DFT results

Q: What does HSE06 give for an O vacancy holding one H in amorphous In-Ge oxide (In:Ge = 5:1) (mean over 7 sites with 4 In around the site) (remark: a learned potential made the glass; not checked against measurements; the RPA puts such levels lower in energy; some of its traps are shallow in r2SCAN, and may ionise in a larger cell)?
A: The (1+/1-) CTL below the CBM is -1.02 eV and the E<sub>C</sub> − ε(+1/-1) after any downhill hop in each charge state is -1.19 eV.

Task: estimate the r2SCAN result for N-doped amorphous Ga-Zn-O (one N_O, Ga:Zn = 1:1) (O site originally coordinated by two Ga at 1.86 and 1.87 Å and one Zn at 1.93 Å) (remark: a learned potential made the glass; not checked against measurements, and a related check on crystals missed; a single hole may be bound too weakly; one site in one model).
Answer: (0/1-) CTL below the CBM 0.96 eV and (0/1-) CTL above the VBM 0.93 eV

Q: What does HISS give for V_O in amorphous In-Ga-O (In:Ga = 1:1 at. ratio) (sample average) (remark: a learned potential made the glass; not checked against measurements)?
A: The thermodynamic (+2/0) level measured downwards from the conduction band minimum, with the site optimized separately for each charge state is 0.00 eV.

Task: estimate the DD-PBE0 result for self-trapped holes (a peroxide at charge +2) in amorphous In-Ga-Zn oxide (In:Ga:Zn = 2:1:2) (on atoms within a few Å of an O site at the valence band maximum (originally O–Zn 1.91 Å, O–Zn 1.95 Å, O–In 2.04 Å, O–Zn 2.22 Å)) (remark: a learned potential made the glass; not checked against measurements, and a related check on crystals missed; a single hole may be bound too weakly; one site in one model).
Answer: (2+/1+) CTL below the CBM 1.66 eV and (2+/1+) CTL above the VBM 1.56 eV